First-principles data

## OH-terminated α-cristobalite SiO$_2$(101) bearing 4.9 single Si–OH groups per square nanometer, O atom (in C10H24N3O3W; bonded to H and O; accepting 2 H bonds from O, donating an H bond to O) of the adsorbed product of the step O-W(NtBu)2(NMe2)* + O3 → O-W(NtBu)2(NMeCH2-OOOH)* (earlier: W(NtBu)2(NMe2)2 binds at O-H and loses NMe2 as HNMe2), surface coverage 0.61 nm⁻²
r2SCAN+rVV10 results
remark: the product may have lower forms
internuclear distance of the oxygen-hydrogen bond: 1.00 angstrom
interatomic distance between bonded O atoms: 1.44 angstrom
minimum H-to-acceptor distance in H-bonds accepted from oxygen donors: 1.77 angstrom
H-to-acceptor separation in the H bond donated to oxygen: 1.60 angstrom
Δz above the uppermost heavy atom of the adsorbate-free surface: 1.1 angstrom